DFT results

LiNbO3-type zinc tin trioxide (R3c), Mo(Sn) center, 1 in 8; DFT-r2SCAN; substitution energy 0.06 eV
Zr2PtNi2 intermetallic (P4/mbm), Pd(Pt) center, 1 in 6; r2SCAN+rVV10+SOC; substitution energy 0.75 eV
Mg2Ni3In3 intermetallic (P6_3/mcm), Si(In) center, 1 in 12; DFT-HSE06 (remark: doubtful: it includes the strain energy of another functional's geometry); substitution energy -0.16 eV
titanium vanadium silicide Ti3VSi8 (C2), Al(Si) center (site 5 of 6), 1 in 24; r2SCAN+SOC; substitution energy -0.07 eV
In4Al3P4As3 (Cm), Se(As) center (site 2 of 3), 1 in 9; DFT-r2SCAN; substitution energy 0.50 eV
Y4CS3 (I4/mmm), I substituting for S (site 1 of 2), 1 in 12; r2SCAN+SOC; substitution energy 3.73 eV
barium cobalt silicide BaCoSi2 (Pmmn), Y(Ba) center, 1 in 8; DFT-PBEsol; substitution energy -0.29 eV
Ga4As3Bi (P-43m), Sn substituting for Bi, 1 in 4; MS0 (remark: doubtful); substitution energy 0.37 eV
ordered PtSe1.2Te0.8 (P3m1), P(Se) center (site 4 of 6), 1 in 18; r2SCAN+D3(BJ)-ATM (remark: doubtful: it includes the strain energy of another functional's geometry); substitution energy 0.10 eV
Bi2Al4O9 (Pbam), Ge substituting for Bi, 1 in 4; DFT-HSE06; substitution energy 0.41 eV
Ti3Pt intermetallic (Pm-3n), vanadium incorporated on the Pt sublattice, 1 in 8; DFT-r2SCAN; substitution energy 3.46 eV
Ta2GaC MAX phase (P63/mmc), W substituting for Ta, 1 in 16; DFT-PBEsol; substitution energy 1.13 eV